| formula | symmetry | functional | result |
|---|---|---|---|
| Tl3Pr2TmTe6 | C2/m | r2SCAN+rVV10 | effective mass of electrons 0.68 m₀ |
| AcCrOsO6 | P312 | r2SCAN+U | V/N 14 A^3/atom |